r2SCAN on HSE06 geometries run on HfO2 (Pca21), C on O's site next to Y on Hf's site, charge 0, spin 1/2, on the O site with 4 Hf at a mean 2.18 Å, about C1 symmetry, nucleus: C with 1 O at 1.44 Å, 3 Hf at 2.21 to 2.38 Å and 1 Y at 2.59 Å, part of the defect and with the most spin (remark: the electron may be partly the host's own) finished: integrated spin magnetization in the atom's Voronoi volume = 0.657 electrons
r2SCAN on HSE06 geometries run on 4H-SiC (P63mc), S on C's site next to interstitial F, 4H polytype, charge 0, spin 1/2, on the hexagonal site of C, about Cs symmetry, nucleus: C with 4 Si at 1.84 to 1.88 Å, 1.84 Å from the atom with the most spin (remark: probably depends on the cell's size) finished: integrated spin magnetization in the atom's Voronoi volume = 0.027 electrons